Crystal  Space group  Method  Remark  E_form [eV atom⁻¹]
TiSi3C3Sn  P3m1  r²SCAN+rVV10  -  0.3
InGe2TaTe8  Cm, no. 8  DFT (r2SCAN)  doubtful: it includes the strain energy of another functional's geometry  -0.1
SrGaSO2  P4/mmm, no. 123  DFT (LDA)  -  -1.7
CaCo2P2  I4/mmm, no. 139  PBE+D2  doubtful: it includes the strain energy of another functional's geometry  -0.9